{"formula": "α-cristobalite SiO2(101) with 4.9 single silanols per nm²", "case": "gain peak (mostly the Si-O stretch of O bonded to Si and Zr) in the infrared difference spectrum (after less before, reacting groups only, field normal to the surface, 20 cm-1 line width) of the step O-SiMe3* + ZrCp(NMe2)3 → O-Zr(C5H5)(NMe2)2* + SiMe3(NMe2) (earlier: SiMe3(NMe2) binds at O-H and loses NMe2 as HNMe2), 1.6 nm² cell", "xc": "r2SCAN+rVV10", "remark": "such values missed their lab check in r2SCAN+rVV10; the product may have lower forms", "harmonic wavenumber [cm-1]": 1043}
{"formula": "amorphous InGaZnO4 with 6.9 OH/nm²", "case": "band of the antisymmetric C-H stretch of CH3 bonded to C (6 modes per cell) at the reacting site before the step O-H* + O-SiH2(NHtBu)* → (O)2SiH2* + tBuNH2 (earlier: SiH2(NHtBu)2 binds at O-H and loses NHtBu as tBuNH2), 1.2 nm² per periodic cell", "xc": "PBEsol", "remark": "such values missed their lab check in r2SCAN+rVV10; one small patch, and a learned potential made the glass", "harmonic wavenumber (intensity-weighted mean) [cm-1]": 3023}
{"formula": "Si(110) surface with all other sites capped by H", "case": "band of the scissor of GeH2 bonded to Ge and Si (one mode per cell) at the reacting site after the step Ge2H6(g) → Ge2H5* + H* (at two bonded surface atoms (bare Si and bare Si)), 1.3 nm² per periodic cell", "xc": "PBEsol", "remark": "the product may have lower forms", "harmonic wavenumber [cm-1]": 808}
{"formula": "wurtzite GaN", "case": "(Mn_Ga–Si_Ga) defect complex, charge 0, Cs symmetry, local vibrational mode: the 3rd highest of 8, mainly a stretch of N-Si", "xc": "r2SCAN", "remark": "may lie within the host's longitudinal optical band", "harmonic wavenumber [cm-1]": 769, "harmonic wavenumber (³⁰Si in place of ²⁸Si at the defect's Si) [cm-1]": 766, "harmonic wavenumber (¹⁵N in place of ¹⁴N at an N 1.78 Å from the defect's Si) [cm-1]": 755}
{"formula": "4H-CSi", "case": "(C_Si–V_Si) defect complex, 4H polytype, charge -2, Cs symmetry, local vibrational mode: the highest of 4 found about its light atoms, mostly of atoms other than the defect's C, in a phonon gap", "xc": "RPBE at r2SCAN's lattice", "remark": "its lab check passed, but had no case like this; the ground state's spin is unsure; further local modes may be missing", "harmonic wavenumber [cm-1]": 711}
{"formula": "bare Ru(0001)", "case": "band of the up-and-down vibration of H bonded to three Ru (one mode per cell) at the reacting site before the step C5H5* + H* → CpH (earlier: CpH dissociates at a bond to H), 1.0 nm² cell", "xc": "r2SCAN+rVV10", "remark": "such values missed their lab check in r2SCAN+rVV10", "harmonic wavenumber [cm-1]": 1163, "harmonic wavenumber with D in place of H [cm-1]": 826}